First-principles data

Q: What does r²SCAN+U give for Ti4CaO8 [C2/m]?
A: The closest Ti–O contact distance is 1.96 angstrom and the closest Ca–O contact distance is 2.40 angstrom.

Q: What does DFT (r2SCAN) give for Sc2Ni3Cu4 [Fmmm]?
A: The NN Ni–Ni separation is 2.34 angstrom, the NN Cu–Cu separation is 2.39 angstrom and the closest Sc–Cu contact distance is 2.75 angstrom.

Task: estimate the r²SCAN+rVV10 result for K2In2As3 [P21/c].
Answer: NN As–As separation 2.49 angstrom, closest In–As contact distance 2.62 angstrom, closest K–As contact distance 3.16 angstrom and closest K–In contact distance 3.38 angstrom

Task: estimate the r²SCAN+U+rVV10 result for MoH2Br6 [P-1].
Answer: closest H–Br contact distance 1.44 angstrom and closest Mo–Br contact distance 2.56 angstrom

Q: What does DFT (r2SCAN) give for NbTa5 [Cmmm]?
A: The closest Ta–Nb contact distance is 2.85 angstrom and the NN Ta–Ta separation is 2.85 angstrom.

Task: estimate the DFT (r2SCAN) result for Rh2CaB2N [I4/mmm].
Answer: closest B–N contact distance 1.42 angstrom, closest Rh–B contact distance 2.19 angstrom and closest Ca–N contact distance 2.67 angstrom

Q: What does DFT (r2SCAN) give for AlCu2Mg [P63/mmc]?
A: The closest Cu–Al contact distance is 2.48 angstrom and the closest Mg–Cu contact distance is 2.62 angstrom.

Q: What does r²SCAN+rVV10 give for Ba2PoI2 [P-3m1]?
A: The closest Ba–I contact distance is 3.43 angstrom and the closest Ba–Po contact distance is 3.61 angstrom.

Q: What does DFT (r2SCAN) give for CeNpS3 [Pnma]?
A: The closest Np–S contact distance is 2.83 angstrom and the closest Ce–S contact distance is 2.85 angstrom.

Q: What does DFT (r2SCAN) give for Al4PtPd3Y2 [P-4m2]?
A: The closest Pd–Al contact distance is 2.44 angstrom, the closest Pt–Al contact distance is 2.49 angstrom and the closest Y–Al contact distance is 3.24 angstrom.

Q: What does r²SCAN+rVV10 give for Ga2MnTe3S [P1]?
A: The closest Ga–S contact distance is 2.32 angstrom, the closest Mn–S contact distance is 2.41 angstrom and the closest Ga–Te contact distance is 2.61 angstrom.

Q: What does r²SCAN+U give for Ba2FeB2O6 [P-1]?
A: The closest B–O contact distance is 1.38 angstrom, the closest Fe–O contact distance is 2.05 angstrom and the closest Ba–O contact distance is 2.72 angstrom.

Task: estimate the DFT (r2SCAN) result for AlAg2Mg3 [Fd-3m].
Answer: closest Ag–Al contact distance 2.68 angstrom and closest Mg–Ag contact distance 2.82 angstrom

Q: What does DFT (r2SCAN) give for ordered Ca3In0.5Ga0.5 [I4/mmm]?
A: The closest Ca–Ga contact distance is 3.24 angstrom, the closest Ca–In contact distance is 3.24 angstrom and the NN Ca–Ca separation is 3.62 angstrom.

Task: estimate the DFT (r2SCAN) result for GaZnScGe [Pmmm].
Answer: closest Sc–Ge contact distance 2.81 angstrom and closest Zn–Ga contact distance 2.81 angstrom

Task: estimate the DFT (r2SCAN) result for CoMg2NaH8 [P-3m1].
Answer: closest Co–H contact distance 1.50 angstrom, closest Mg–H contact distance 1.80 angstrom and closest Na–H contact distance 2.64 angstrom